Simulation summary

tetragonal AgAu2AsTe4 (space group I-42m) by PET-MAD-S 1.6 (machine-learned potential) => C44 10.22 GPa, Poisson's ratio (Voigt–Reuss–Hill average) 0.417, longitudinal wave velocity of the polycrystalline aggregate 2.882 km s⁻¹, isotropic aggregate VS 1.088 km s⁻¹, elastic Debye temperature θD 116.7 K
Y5As (space group R-3m) by DFT-LDA => average DOS within approximately ±0.2 eV of the Fermi level 1.371 states/eV per atom
orthorhombic Nb5Pb (space group Cmmm) by HSEsol => average DOS within approximately ±0.2 eV of the Fermi level 0.632 states/eV per atom
orthorhombic sodium disulfide (NaS) (space group Cmce) by HSE => cell length a 7.650 Å, length of lattice vector b 7.606 Å, lattice parameter c 6.397 Å, density 1.965 g/cm3, nearest-neighbor distance averaged over all atoms 2.454 Å, distance from sulfur to the closest atom in its first coordination shell 2.116 Å [measured: NaS (α, Na2O2 type, P-62m): density = 2.01 g/cm³]
cubic RhCu (space group Pm-3m) by r²SCAN => net magnetization 0.57 μ_B/atom
tetragonal Ta2FeZn (space group P4/mmm) by DFT-LDA => volume per atom 14.2 Å^3/atom
RbMgCrCl6 (space group P312), spins ferromagnetic by GGA-PBEsol => ΔHf -1.62 eV per atom
rhombohedral Y2Al3BN6 (space group R3) by PET-OMat-S (machine-learned potential) => minimum optical phonon frequency ω_min at the Γ point (imaginary modes negative) 117.4 cm⁻¹
rhombohedral LiOsSb2O6 (space group R3) by GGA-PBEsol => ΔHf -1.29 eV per atom
orthorhombic Ba2Ru2AsPF2 (space group Imma), applied [100]–[001] shear of +1.5% by r²SCAN => strain energy per atom 0.536 meV atom⁻¹, τ 0.576 GPa
tetragonal Mg3BeN2O (space group P4/mmm) by GGA-PBEsol => incompressibility 131 GPa
tetragonal Pb3SnTi2O9 (space group P4/mmm), under 1.5 GPa pressure by optB88-vdW => calculated direct band gap 1.689 eV
rhombohedral PbIn2SnO6 (space group R-3) by DSH => calculated direct band gap 3.904 eV
monoclinic C4H7I2NS2 (space group Cc), +2.4% uniaxial strain parallel to [010] by r2SCAN+D3(BJ) => calculated bandgap 2.48 eV
tetragonal Ti4MnCu3 (space group P4/mmm) by GGA-PBEsol => ΔHf -0.14 eV per atom
trigonal RbCrS2O8 (space group P-3) by CHGNet 0.3.0 (machine-learned potential) => volume per atom 14.8 Å^3/atom
TiZrN2 (space group P-6m2) by GGA-PBEsol => volume per atom 10.5 Å^3/atom
tetragonal CaRhPdGe2 (space group I-4m2) by HSE => volume per atom 18.1 Å^3/atom
monoclinic ordered SnTaSe3.5Te0.5 (space group Pm) by r2SCAN+D3(BJ) => average DOS within approximately ±0.4 eV of the Fermi level 0.375 states/eV per atom
hexagonal LaPd3Ni2 (space group P6/mmm) by GGA-PBEsol => average DOS within approximately ±0.2 eV of the Fermi level 0.990 states/eV per atom, Voigt–Reuss–Hill shear modulus 61.30 GPa, VRH Young's modulus 162.2 GPa, C11 223.5 GPa, C12 115.6 GPa, C13 110.7 GPa
rhombohedral HfCr3C2N2 (space group R-3m) by GGA-PBEsol (remark: not the ground state) => minimum optical phonon frequency ω_min at the Γ point (imaginary modes negative) 71.93 cm⁻¹
rhombohedral BaSrSbCl (space group R3m) by rev-vdW-DF2 => ΔHf -1.68 eV per atom
CuSn3O4 (space group I4mm) by r²SCAN (remark: not the ground state) => net magnetization 0.12 μ_B/atom
rock-salt potassium bromide (space group Fm-3m), +3% uniaxial strain parallel to [111] by r²SCAN => calculated direct band gap 5.034 eV [measured: unstrained KBr (rock-salt, Fm-3m): band gap = 7.5 eV (approximate)]
orthorhombic WAu3 (space group Pmmn), uniaxial [010] strain of +1.5%, laterally clamped by r²SCAN => nearest-neighbor distance averaged over all atoms 2.772 Å, distance from tungsten to the closest atom in its first coordination shell 2.788 Å, longest W–X distance (X = first-shell neighbor) 3.054 Å
In3AlGaP2As3 (space group Pm), -2.4% uniaxial strain along [001], other dimensions held by HSE => calculated bandgap 1.20 eV
tetragonal Nb4W5 (space group I4/mmm), uniaxial [110] strain of +3.6%, laterally clamped by GGA-PBEsol => calculated bandgap 0.00 eV
orthorhombic MnAl2Ge (space group Cmcm), ISPIN = 1 by r²SCAN => average DOS within approximately ±0.4 eV of the Fermi level 0.564 states/eV per atom, energy relative to the FM-initialized state 158.9 meV per Mn atom
trigonal NbSn2S5Se (space group P3m1) by TM => average DOS within approximately ±0.2 eV of the Fermi level 0.272 states/eV per atom
tetragonal ordered In0.5Al0.5As0.5Sb0.5 (space group P4/mmm), in the InGaAsSb lattice by OFR2 => average DOS within approximately ±0.2 eV of the Fermi level 0.576 states/eV per atom, Fermi velocity averaged over the Fermi surface 6.799 10⁵ m/s
rhombohedral ordered Cd0.25Hg0.75S (space group R3m), +2.4% uniaxial strain parallel to [11-20] by r²SCAN => cell length a 4.176 Å, lattice parameter c 40.77 Å, density 6.694 g/cm3, nearest-neighbor distance averaged over all atoms 2.567 Å, distance from sulfur to the closest atom in its first coordination shell 2.554 Å, longest S–X distance (X = first-shell neighbor) 2.579 Å
orthorhombic Ba3ZrTi2O9 (space group Amm2), under biaxial strain of +1% in the (001) plane by LAK (remark: doubtful) => hole effective mass (harmonic mean over directions) 1.453 m_e